- B_Si at a Si dangling bond with two Si and one O back-bonds near the Si(001)/HfSiO4 interface, 0.7 Å into the silicon from its upper (001) interface with HfSiO4 (interface 1): DFT-HSE06 (remark: one site in one model; includes a wider rearrangement of the stack; not checked against measurements) passivation reaction energy (negative if exothermic) exchanging atoms with α-rhombohedral B and Si (Fermi level at mid-gap of Si) 1.32 eV